DFT results

Si0.5Ge0.5(100)-(2×1), with one H on each dimer atom, etch step (*Si)SiH3 + H(g) → *Si• + SiH4(g) (H• breaking the last Si-Si back bond; once the site has reacted with 2 H2), at a site where one Si atom starts bonded to H at 1.49, H at 1.49, H at 1.49, Si at 2.35 Å, 1.22 nm² cell by rev-vdW-DF2//r2SCAN+rVV10 (remark: not checked against measurements; one random arrangement of the alloy) -> reaction energy ΔE = E(separated products) − E(separated reactants) -1.53 eV, energy of reaction from the isolated reactants to the adsorbed products, without desorption -1.78 eV, product desorption energy 0.25 eV
reaction Rh(hfac)* → Rh* + hfac* on Rh(111), hfac: hexafluoroacetylacetonate by optB88-vdW//rev-vdW-DF2 (remark: this method puts whole depositions too far uphill) -> energy change of the surface reaction, each species adsorbed on its own 0.15 eV
bare Cu(111), reaction Ru(tmm)(CO)3 → Ru(tmm)(CO)2* + CO* (Ru(tmm)(CO)3 = tricarbonyl(trimethylenemethane)ruthenium) at a full inhibitor layer of ethanethiol (bound by EtSH → C2H5S* + ½ H2; 6.1 per nm²), less one molecule per cell,, 1.48 nm² cell by optB88-vdW//r2SCAN+rVV10 (remark: not checked against measurements; a surface atom is drawn up, over an unknown barrier) -> ΔEr for forming the adsorbed products from the non-interacting reactants 0.68 eV
the reaction AlH2F* → AlH2* + F* on Al-terminated RuAl(100) by RPBE//rev-vdW-DF2 (remark: this method puts whole depositions too far uphill) -> energy change of the surface reaction, each species adsorbed on its own 0.16 eV
amorphous Al₂O₃ with 7.2 × 10¹⁴ F atoms/cm², reaction aniline → NHPh* + H* (by N-H scission), supercell area of 1.11 nm² by ωB97M-V//r2SCAN+rVV10 (remark: not checked against measurements; one patch of a glass that a learned potential made; the slab has a lower form) -> ΔEr for forming the adsorbed products from the non-interacting reactants -0.49 eV
SiHN(CH₃)₂* → SiN(CH₃)₂* + H* on C49 TiSi₂(021) (Si-terminated, a < c < b setting) by optB88-vdW//rev-vdW-DF2 (remark: not checked against measurements) -> energy change of the surface reaction, each species adsorbed on its own -0.27 eV
a-Si₃N₄ with 4.3 NH₂/nm² and 4.3 NH/nm², reaction Ru(tmm)(CO)3 → Ru(tmm)(CO)2* + CO (Ru(tmm)(CO)3 = tricarbonyl(trimethylenemethane)ruthenium) at a full inhibitor layer of HCOOH (bound by HCOOH + NH2* → CHO2* + NH3; 4.3 per nm²), less one molecule per cell,, supercell area of 1.16 nm² by rev-vdW-DF2//r2SCAN+rVV10 (remark: not checked against measurements; its edge-sharing tetrahedra may be unusually reactive; one patch of a glass that a learned potential made; the slab has a lower form) -> ΔEr for forming the adsorbed products from the non-interacting reactants 0.72 eV
reaction AlCpI2* → AlCpI* + I* on Al-terminated θ-CuAl2(001) by RPBE//rev-vdW-DF2 (remark: this method puts whole depositions too far uphill; an adsorbate has partly split) -> energy change of the surface reaction, each species adsorbed on its own 0.09 eV
vitreous SiO₂, reaction Si-O + H2 → Si-H + H-O of one molecule with one Si-O bond, attack on Si bonded to 4 O, cleaving one typical 1.63 Å bond to O that bridges 2 Si at 142° by r2SCAN+rVV10 (remark: this method missed its lab check on reaction energies; a learned potential made the glass) -> overall reaction energy from the free gas molecule and guest-free glass to the product (negative if downhill) 1.38 eV
amorphous HfSiO4, reaction Hf-O + H2O → Hf-OH + H-O of one molecule with one Hf-O bond, at one 2.07 Å bond picked as typical, with the attacked Hf bonded to 6 O, and the leaving O to 3 Hf at angles of 98° and 138° to the bond by rev-vdW-DF2 on r2SCAN+rVV10 geometries (remark: the same calculation in r2SCAN+rVV10 missed its lab check on reaction energies; a learned potential made the glass; other bonds change too; the search is unsure in glasses with a metal; the attacked bond doesn't fully break) -> overall reaction energy from the free gas molecule and guest-free glass to the product (negative if downhill) -0.01 eV
N(CH₃)₂(a) → CH₃NCH₂(a) + H(a) on the Ir(111) facet by rev-vdW-DF2 (remark: not checked against measurements) -> energy change of the surface reaction, each species adsorbed on its own -0.54 eV
hydroxylated monoclinic ZrO2(-111), with 4.5 bridging OH per nm², reaction C4H12NOSi* + H2 → C4H13NOSi + H* at a full inhibitor layer of bis(dimethylamino)dimethylsilane (bound by SiMe2(NMe2)2 + H* → SiC4H12N* + C2H7N; 2.3 per nm²), 1.33 nm² cell by HSE06-D3(BJ)//r2SCAN+rVV10 (remark: r2SCAN+rVV10 missed its lab check on layers' densities and losses) -> ΔEr for forming the adsorbed products from the non-interacting reactants 1.44 eV